We ran harmonic transition-state theory on r2SCAN+rVV10//rev-vdW-DF2 on the reaction CH3CH(CH3)NCHCHNC(CH2)CH3* → CH3CH(CH3)NCH* + CH3C(CH2)NCH* on Ni/Si-terminated NiSi(010) (axes b < a < c) (remark: the same calculation in rev-vdW-DF2 missed its lab check on barriers; the saddle has no imaginary mode on a rigid slab) and found that its log10 of the forward rate constant in s⁻¹ (200 °C) is -1.5, its log10 of the forward rate constant in s⁻¹ (300 °C) is 1.1, its log10 of the forward rate constant in s⁻¹ (400 °C) is 2.9, its log10 of the backward rate constant in s⁻¹ (300 °C, per site at unit coverages) is -1.9 and its log10 of the reaction probability per collision from the gas (300 °C) is 0.0.